Calculated properties

rVV10 predicts that C8H12Cl4N4O2V2 in P-1 (at 2 GPa) has a total magnetic moment per atom of 0.1 Bohr magnetons per atom.

BEEF-vdW gives CoW$_{5}$ in Cmmm (-2.25% strain applied along the [100] axis) a total magnetic moment per atom of 0.3 Bohr magnetons per atom.

GGA-PBEsol predicts that CrCuI$_{6}$Rb$_{2}$ in P$\bar{3}$m1 has a total magnetic moment per atom of 0.3 Bohr magnetons per atom.

r²SCAN predicts that MnP$_{2}$Sr in I4/mmm (under 1.5 GPa) has a total magnetic moment per atom of 0.0 Bohr magnetons per atom.

GGA-PBEsol predicts that Fe$_{4}$O$_{13}$Sb$_{5}$ in P$\bar{1}$ (remark: not the ground state) has a total magnetic moment per atom of 0.9 Bohr magnetons per atom.

r2SCAN+SOC gives B$_{8}$MnRe in P2/m a total magnetic moment per atom of 0.1 Bohr magnetons per atom.

r²SCAN predicts that Cu4ZnCdO8 in F-43m has a total magnetic moment per atom of 0.6 Bohr magnetons per atom.

PBEsol+SOC gives Co$_{7}$Cu in Fm$\bar{3}$m (using the Pd$_{7}$Cu cell parameters) a total magnetic moment per atom of 1.6 Bohr magnetons per atom.

HSE gives CaK$_{2}$MnO$_{8}$V$_{2}$ in P$\bar{3}$m1 a total magnetic moment per atom of 0.4 Bohr magnetons per atom.

GGA-PBEsol gives Co$_{4}$Ni$_{3}$Pt in C2/m ((100) biaxial strain, ε$_{∥}$ = -2.25%, ε$_{⊥}$ = 0) a total magnetic moment per atom of 1.1 Bohr magnetons per atom.

r²SCAN gives Al$_{4}$CoFeO$_{8}$ in F$\bar{4}$3m (remark: not the ground state) a total magnetic moment per atom of 0.5 Bohr magnetons per atom.

HSE gives AgI$_{4}$Ni in C2 ([010], [100] shear strain component = +4.5%) a total magnetic moment per atom of 0.0 Bohr magnetons per atom.